Computed values

| crystal | space group | functional | shortest B–F bond length [Å] | shortest In–F bond length [Å] | shortest Ba–F bond length [Å] |
|---|---|---|---|---|---|
| BaIn(BF$_{4}$)F$_{2}$ | P1, No. 1 | r2SCAN+rVV10 | 1.39 | 2.27 | 2.57 |